Simulation summary

crystal & space group & case & method & cell volume per atom [Å^3/atom] \\
\hline
Ba2MgF6 & I4/mmm & - & PBEsol+D3(BJ) & 14.2 \\
Ni2PtAg3Bi6 & R-3 & -0.5% biaxial strain in the (0001) plane & HSE & 23.1 \\
Pd2Ag3 & R-3m & - & HISS & 16.5 \\
NbP2 & C2/m & uniaxial strain ε = +1.2% along [010] & HISS+SOC & 15.8 \\